{"formula": "AlZr2C", "sg": "R-3m, #166", "xc": "r2SCAN", "computed band gap E_g [eV]": 0.00}
{"formula": "SnAgBaTe3", "sg": "P21/m, #11", "xc": "HSE06", "computed band gap E_g [eV]": 0.00}
{"formula": "CrRbP2Se5S2", "sg": "C2, #5", "xc": "HSE06", "computed band gap E_g [eV]": 2.51}
{"formula": "Tl2CsAsO4", "sg": "Imm2, #44", "xc": "HSE06", "computed band gap E_g [eV]": 3.71}